{"formula": "amorphous SiO2 of ordinary density, built by bond switching", "case": "one CO2 molecule, at one cell's bottleneck, in a ring of 7 Si and 7 O atoms, centred 2.42 Å from the nearest atom of the undisturbed glass, closest contact C to O 2.55 Å", "xc": "r2SCAN+rVV10", "remark": "not checked against measurements; the glass is a bond-switching model", "E_a for permeation (highest transition state on the easiest route through the glass vs. the free gas) [eV]": 0.54, "E_TS − E_min for diffusion (TS: highest point of the easiest path through the glass, min: lowest-energy site) [eV]": 1.11, "ZPE correction to the permeation barrier [eV]": 0.05}